Calculated properties

Crystal & Space group & Case & Functional & Result \\
\hline
orthorhombic O$_{4}$SiSr$_{2}$ (111) surface & Fddd & outermost layer Sr, subsurface O & r²SCAN & out-of-plane displacement of outer strontium atoms (positive away from the slab centre) -0.12 Å \\
monoclinic CsO$_{7}$P$_{2}$Y (010) surface & P2$_{1}$/c & outermost layer O, subsurface O & r²SCAN & out-of-plane displacement of outer oxygen atoms (positive away from the slab centre) 0.11 Å \\
FeTe2 & Pa-3 & (110) surface, ending in half a plane of Te over FeTe and Te & r²SCAN & out-of-plane displacement of outer tellurium atoms (positive away from the slab centre) -0.08 Å \\
zinc-blende BP & F-43m & (100) surface, ending in half a plane of P over B & r²SCAN & out-of-plane displacement of outer phosphorus atoms (positive away from the slab centre) 0.25 Å \\